DFT results

compound, space group, functional, enthalpy of formation [eV per atom]
K3In5Se8, No. 89, r2SCAN+rVV10, -0.97